Relaxed structures from a DFT study of the aqueous equilibrium [NbO(C3H2O4)(OH)(H2O)2] + C3H4O4 ⇌ [NbO(C3H2O4)(C3H3O4)(H2O)2] + H2O; ligand, in any protonation state: malonate

They can include metastable forms and fragments. Learned potentials proposed many of the starting structures.

A dissolved species (6 C, 11 H, 1 Nb and 12 O atoms, singlet), relaxed in B3LYP-D4 in a continuum of water:
30
pbc="F F F"
Nb -1.431 0.649 -1.701
O 0.458 -0.128 -1.785
C 1.535 -0.16 -1.071
O 1.869 0.747 -0.293
C 2.399 -1.388 -1.254
C 3.356 -1.735 -0.125
O 3.658 -0.781 0.744
O 3.853 -2.843 -0.033
H 3.018 -1.214 -2.154
H 1.774 -2.263 -1.476
O -1.628 -0.331 0.092
C -2.096 -0.155 1.286
O -2.992 0.654 1.548
C -1.5 -1.053 2.358
C -0.06 -1.405 2.059
O 0.296 -2.393 1.446
O 0.794 -0.494 2.525
H -2.092 -1.981 2.364
H -1.595 -0.561 3.334
O -1.257 2.119 -2.916
O -2.234 -0.477 -2.729
O -0.405 2.187 -0.126
O -3.197 1.645 -0.899
H 3.121 0.035 0.525
H 1.707 -0.74 2.274
H -0.953 3.003 -2.65
H 0.533 1.893 -0.048
H -0.377 3.126 -0.364
H -3.31 1.433 0.075
H -3.248 2.61 -1.006

A dissolved species (6 C, 9 H, 1 Nb and 11 O atoms, singlet), relaxed in B3LYP-D4 in a continuum of water:
27
pbc="F F F"
Nb 0.195 0.755 -1.137
O 1.962 1.137 -0.229
C 2.441 2.01 0.62
O 3.627 2.02 0.93
C 1.458 2.983 1.24
C 0.375 3.513 0.321
O -0.138 2.673 -0.543
O -0.024 4.667 0.408
H 1.996 3.815 1.705
H 0.936 2.425 2.04
O -0.912 -1.137 -1.569
C 0.02 -1.854 -1.097
O 1.084 -1.24 -0.777
C -0.168 -3.311 -0.811
C -0.699 -3.486 0.599
O -0.934 -2.57 1.37
O -0.884 -4.759 0.907
H 0.789 -3.849 -0.895
H -0.886 -3.755 -1.516
O -0.655 0.201 0.999
O 0.703 0.973 -2.759
O -1.933 1.212 -1.56
H -1.228 -4.839 1.819
H -1.457 0.673 1.273
H -0.802 -0.747 1.222
H -2.58 0.493 -1.45
H -2.286 1.999 -1.108

A dissolved species (6 C, 7 H, 1 Nb and 10 O atoms, singlet), relaxed in B3LYP-D4 in a continuum of water:
24
pbc="F F F"
Nb -0.429 -1.08 -0.867
O -0.277 0.909 0.361
C -0.105 2.069 -0.018
O -0.025 3.067 0.829
C 0.003 2.483 -1.457
C 0.653 1.458 -2.374
O 0.266 0.212 -2.226
O 1.451 1.794 -3.232
H 0.513 3.449 -1.541
H -1.036 2.62 -1.812
O 1.392 -1.597 -0.264
C 1.992 -1.867 0.878
O 3.17 -2.182 0.921
C 1.162 -1.719 2.14
C -0.317 -2.06 2.069
O -0.943 -1.784 0.95
O -0.9 -2.538 3.033
H 1.632 -2.281 2.955
H 1.211 -0.646 2.404
O -2.435 -0.26 -0.989
O -0.884 -2.382 -1.892
H -2.766 0.404 -0.36
H -3.184 -0.819 -1.259
H -0.144 2.751 1.748

A dissolved species (6 C, 9 H, 1 Nb and 11 O atoms, singlet), relaxed in B3LYP-D4 in a continuum of water:
27
pbc="F F F"
Nb 0.174 1.124 -2.201
O 0.797 -1.164 3.98
C 0.325 -0.497 2.929
O -0.805 -0.628 2.503
C 1.367 0.433 2.342
C 0.858 1.094 1.089
O 1.109 0.634 -0.032
O 0.128 2.156 1.274
H 2.273 -0.147 2.118
H 1.616 1.189 3.102
O 0.593 -0.879 -2.382
C 0.337 -2.028 -1.836
O 0.873 -3.07 -2.2
C -0.641 -2.055 -0.667
C -1.702 -1.001 -0.673
O -1.558 0.137 -1.132
O -2.829 -1.366 -0.115
H -0.045 -1.875 0.247
H -1.09 -3.05 -0.57
O 1.956 1.688 -2.635
O -0.716 1.363 -3.656
O -0.443 2.687 -1.144
H 2.222 1.963 -3.527
H -0.189 2.498 0.357
H -1.244 3.168 -1.405
H 0.103 -1.75 4.34
H -3.467 -0.624 -0.107

A dissolved species with 12 outer waters (6 C, 33 H, 1 Nb and 23 O atoms, singlet), relaxed in B3LYP-D4 in a continuum of water:
63
pbc="F F F"
Nb 1.135 -0.346 -0.639
O 2.91 -0.188 0.37
C 3.485 0.685 1.141
O 4.584 0.474 1.655
C 2.743 1.976 1.417
C 1.979 2.531 0.237
O 1.336 1.698 -0.514
O 1.953 3.749 0.019
H 3.43 2.728 1.819
H 1.993 1.743 2.194
O -0.278 -2.093 -0.887
C 0.424 -2.84 -0.141
O 1.559 -2.374 0.181
C -0.137 -4.102 0.436
C -1.152 -3.695 1.498
O -0.97 -2.727 2.23
O -2.213 -4.456 1.551
H 0.659 -4.687 0.92
H -0.617 -4.702 -0.347
O 0.115 -0.295 1.416
O 1.8 -0.609 -2.21
O -0.727 0.428 -1.252
H -2.91 -4.061 2.199
H -0.658 0.338 1.535
H -0.174 -1.137 1.832
H -1.585 -0.053 -1.12
H -0.893 1.352 -1.654
O -1.394 1.592 -4.847
H -0.899 0.745 -4.715
H -2.278 1.324 -5.143
O -1.312 2.658 -2.356
H -1.403 2.353 -3.296
H -0.618 3.368 -2.346
O -3.877 -0.864 1.797
H -4.76 -0.47 1.732
H -3.594 -1.021 0.863
O 0.554 4.616 -2.181
H 1.17 4.621 -2.929
H 1.091 4.312 -1.409
O -3.982 -3.313 3.029
H -4.007 -2.412 2.612
H -4.869 -3.684 2.898
O -2.859 -1.151 -0.747
H -2.204 -1.875 -0.781
H -3.485 -1.33 -1.466
O 0.057 -0.724 -4.464
H -0.536 -1.462 -4.255
H 0.669 -0.678 -3.7
O -2.908 2.936 -0.113
H -3.836 2.739 -0.309
H -2.441 2.849 -0.975
O 5.621 -2.077 1.43
H 6.342 -2.127 2.076
H 5.285 -1.151 1.493
O -1.976 1.242 1.867
H -2.278 1.831 1.134
H -2.677 0.558 1.943
O 3.324 -3.523 2.123
H 4.16 -3.05 1.911
H 2.681 -3.155 1.488
O 3.384 5.587 1.563
H 2.877 4.944 1.02
H 3.189 6.449 1.166

A dissolved species with 12 outer waters (6 C, 33 H, 1 Nb and 23 O atoms, singlet), relaxed in B3LYP-D4 in a continuum of water:
63
pbc="F F F"
Nb 1.541 0.195 -0.353
O 3.393 0.524 0.462
C 3.967 1.467 1.15
O 5.172 1.431 1.406
C 3.101 2.594 1.677
C 1.987 3.06 0.765
O 1.536 2.212 -0.113
O 1.505 4.187 0.863
H 3.723 3.445 1.978
H 2.608 2.208 2.589
O 0.283 -1.662 -0.465
C 1.163 -2.361 0.125
O 2.277 -1.789 0.324
C 0.835 -3.717 0.668
C -0.025 -3.541 1.911
O 0.019 -2.516 2.59
O -0.778 -4.571 2.178
H 1.753 -4.249 0.956
H 0.293 -4.309 -0.082
O 0.719 0.118 1.8
O 2.015 0.045 -2.013
O -0.441 0.808 -0.762
H -1.391 -4.43 2.998
H -0.095 0.688 1.949
H 0.514 -0.76 2.184
H -1.019 0.418 -1.499
H -0.701 1.757 -0.581
O 1.179 2.346 -3.617
H 1.439 1.564 -3.092
H 1.18 2.037 -4.535
O -1.46 1.612 2.154
H -1.49 2.245 1.414
H -2.186 0.969 1.966
O -1.18 3.334 -0.258
H -1.252 3.541 -1.229
H -0.355 3.77 0.032
O -2.251 -1.553 3.953
H -1.382 -1.779 3.564
H -2.74 -1.149 3.2
O 0.305 -1.234 -3.901
H 0.975 -0.82 -3.318
H 0.509 -0.906 -4.79
O -1.209 3.622 -2.949
H -0.377 3.149 -3.186
H -1.927 3.049 -3.293
O -3.331 -0.355 1.692
H -4.272 -0.145 1.597
H -3.086 -0.892 0.89
O -2.391 -4.244 4.15
H -2.534 -3.26 4.142
H -3.25 -4.639 3.934
O -1.897 -0.227 -2.635
H -1.19 -0.596 -3.22
H -2.367 0.468 -3.148
O 6.438 -0.906 0.524
H 7.375 -0.788 0.743
H 6.006 -0.076 0.829
O -2.531 -1.848 -0.427
H -2.551 -1.311 -1.248
H -1.569 -1.944 -0.279
O -3.201 1.863 -3.906
H -4.105 2.014 -3.586
H -3.279 1.833 -4.873

A dissolved species with 12 outer waters (6 C, 33 H, 1 Nb and 23 O atoms, singlet), relaxed in B3LYP-D4 in a continuum of water:
63
pbc="F F F"
Nb 1.635 1.778 -1.444
O 0.529 -0.75 4.454
C 0.915 -0.873 3.212
O 0.315 -1.512 2.351
C 2.204 -0.136 2.875
C 1.93 0.86 1.775
O 2.436 0.774 0.653
O 1.087 1.806 2.099
H 2.945 -0.865 2.523
H 2.585 0.393 3.758
O 2.596 0.07 -2.134
C 2.549 -1.214 -2.051
O 3.338 -1.942 -2.665
C 1.516 -1.839 -1.133
C 0.254 -1.062 -0.904
O 0.193 0.184 -0.954
O -0.776 -1.77 -0.593
H 1.993 -1.927 -0.138
H 1.278 -2.857 -1.462
O 3.289 2.696 -1.508
O 0.82 2.177 -2.935
O 0.654 2.86 -0.149
H 3.995 2.585 -2.212
H 0.884 2.363 1.246
H -0.332 3.049 -0.21
H -0.382 -1.211 4.649
H -1.585 -1.172 -0.287
O -0.214 -1.584 -3.979
H -0.661 -0.712 -3.903
H 0.656 -1.377 -4.351
O -1.959 3.238 -0.026
H -2.027 2.749 0.823
H -2.432 2.66 -0.67
O -2.656 -0.337 0.239
H -3.045 0.229 -0.474
H -3.361 -0.862 0.69
O -3.5 -0.003 3.969
H -3.874 -0.617 3.3
H -2.918 0.588 3.439
O -1.734 -1.794 5.019
H -2.394 -1.111 4.722
H -1.847 -2.515 4.364
O -3.231 1.424 -1.722
H -2.64 1.239 -2.497
H -4.102 1.633 -2.09
O -1.457 0.919 -3.724
H -0.652 1.446 -3.489
H -1.741 1.252 -4.589
O -1.898 1.447 2.184
H -2.078 0.765 1.493
H -0.94 1.4 2.347
O 5.369 -0.424 -3.811
H 4.629 -0.968 -3.448
H 5.414 -0.654 -4.752
O -4.106 -1.865 1.924
H -3.361 -2.481 2.133
H -4.882 -2.42 1.755
O -1.834 -3.223 2.624
H -1.587 -4.116 2.342
H -1.045 -2.654 2.457
O 5.149 2.275 -3.362
H 4.896 2.685 -4.203
H 5.194 1.303 -3.553

A dissolved species with 12 outer waters (6 C, 33 H, 1 Nb and 23 O atoms, singlet), relaxed in B3LYP-D4 in a continuum of water:
63
pbc="F F F"
Nb 0.851 0.11 -1.894
O 2.175 -1.394 4.288
C 1.711 -0.791 3.225
O 0.53 -0.777 2.887
C 2.789 -0.083 2.422
C 2.213 0.462 1.144
O 2.095 -0.249 0.139
O 1.819 1.704 1.184
H 3.589 -0.802 2.194
H 3.21 0.723 3.041
O 0.953 -1.935 -1.776
C 0.557 -2.92 -1.034
O 0.924 -4.079 -1.23
C -0.366 -2.623 0.141
C -1.2 -1.385 0.016
O -0.751 -0.336 -0.488
O -2.404 -1.433 0.472
H 0.289 -2.46 1.017
H -0.99 -3.497 0.356
O 2.543 0.45 -2.66
O -0.232 0.212 -3.268
O 0.608 1.897 -1.061
H 3.264 1.044 -2.303
H 1.346 1.922 0.297
H -0.309 2.243 -0.876
H 1.438 -1.859 4.855
H -2.914 -0.528 0.233
O -3.004 0.473 -2.987
H -3.081 1.438 -3.153
H -2.037 0.307 -3.067
O -2.605 3.238 -3.139
H -3.108 3.988 -3.491
H -1.742 3.223 -3.631
O 1.876 3.789 -2.547
H 1.393 3.175 -1.937
H 1.725 4.678 -2.192
O 4.191 2.38 -1.848
H 4.288 2.421 -0.884
H 3.485 3.034 -2.061
O 0.443 -2.59 5.731
H 0.135 -1.982 6.446
H -0.33 -2.706 5.129
O -3.587 0.643 -0.29
H -3.478 0.517 -1.268
H -3.026 1.437 -0.13
O -3.885 -2.193 -2.489
H -3.59 -2.292 -1.571
H -3.668 -1.266 -2.71
O -1.368 -2.658 3.656
H -0.776 -1.953 3.312
H -2.229 -2.23 3.77
O -0.198 2.87 -4.357
H 0.523 3.284 -3.838
H -0.162 1.925 -4.1
O 2.845 -4.408 -3.239
H 2.162 -4.302 -2.538
H 3.014 -5.361 -3.275
O -0.318 -0.864 7.736
H -1.051 -1.194 8.279
H -0.641 -0.022 7.378
O -1.87 2.836 -0.55
H -1.871 3.647 -0.019
H -2.195 3.101 -1.449
